Formula; Space group; System; Theory; Theoretical E_g [eV]
rhombohedral Sr3Zn3BiAs2H3; R3, rhombohedral; P = 7.5 GPa; DFT-HSE06; 1.8
tetragonal Pb2ZnSeTe2; I-4m2, tetragonal; -; DFT-HSE06; 1.1